r²SCAN with HSE06 band edges predicts that a Li_{Mg} center in calcium ferrite-type Al₂MgO₄ (remark: further charges may be stable) has a unpaired electrons (charge 0) of 1 and a unpaired electrons (charge -1) of 0.00.

r²SCAN with HSE06 band edges predicts that a Hᵢ center in Ca₂MgO₆W (space group P2₁/c) (remark: further charges may be stable) has a unpaired electrons (charge +1) of 0.00 and a unpaired electrons (charge 0) of 1.

r²SCAN with HSE06 band edges predicts that a v_{Si} center in AsPSiZn (space group Cc) (remark: further charges may be stable) has a unpaired electrons (charge +2) of 0.00, a unpaired electrons (charge +1) of 1, a unpaired electrons (charge 0) of 0.00, a unpaired electrons (charge -3) of 1 and a unpaired electrons (charge -4) of 0.00.

r²SCAN with HSE06 band edges predicts that a Siᵢ center in O₂₅P₆Si₅ (space group R3̄) has a unpaired electrons (charge +4) of 0.00, a unpaired electrons (charge +2) of 0.00, a unpaired electrons (charge 0) of 0.00, a unpaired electrons (charge -1) of 1 and a unpaired electrons (charge -2) of 0.00.